crystal, space group, system, functional, remark, result, measured
Ti₃SiC₂, "P6₃/mmc, hexagonal", "neutral point defect Vac_Ti, site 4f at 1/3 2/3 0.13, Ti-rich", r2SCAN, ends as Si on Ti's site beside a vacancy of Si, ΔEf 4.83 eV, -
Sr₂Cu₃O₅, "Cmmm, orthorhombic", "Cu 2p core level, reference: copper, in space group 225", r2SCAN, "Divalent Cu's line probably comes out about 2 eV too low, so even the shift's sign may be wrong", core-level binding energy referenced to the VBM 931.63 eV; core-electron binding energy shift (ΔCEBE) -1.07 eV; BE shift due to core-hole screening -1.14 eV, -
CeMgPd, P-62m, -, r2SCAN, -, ratio of absorption cross-section to particle volume for a small sphere suspended in water at wavelengths of 400 to 700 nm 24 μm²/μm³; ratio of absorption cross-section to particle volume for a small sphere suspended in water at wavelengths of 700 to 1350 nm 5.7 μm²/μm³, -
CrRh₆Ir₂, "C2/m, monoclinic", -, r2SCAN, -, magnitude of the Ir quadrupole coupling constant 81.5 MHz; highest-frequency Ir NQR line 40.8 MHz, -
tetragonal spinel FeCr₂O₄, -, -, r2SCAN, -, Curie–Weiss temperature -323 K, "FeCr2O4 (spinel, Fd-3m): Curie-Weiss temperature = -400 K"
Cr₃RhIr₄, "I4/mmm, tetragonal", -, r2SCAN+SOC, -, Ir orbital magnetic moment (spin quantization axis along c) 0.054 μB; Ir orbital magnetic moment (spin quantization axis along a) 0.046 μB, -
MnFe₂AuN, "P4/mmm, tetragonal", -, r2SCAN, -, EFG tensor eigenvalue Vzz for Au -0.86 ×10²¹ V/m²; gold electric field gradient (EFG) asymmetry parameter 0.00; magnitude of the Au quadrupole coupling constant 11.3 MHz; highest-frequency Au NQR line 5.66 MHz, -
antimonselite (Sb₂Se₃), -, "point defect F_Se, site 4c at 0.24 0.25 0.23", HSE06, "The perfect crystal gains by a distortion that a defect or a carrier set off in another calculation, so it is probably unstable at 0 K, and these numbers are for the undistorted form", (+/-) charge transition level above the VBM 0.61 eV; (+/-) charge transition level below the CBM 0.27 eV, -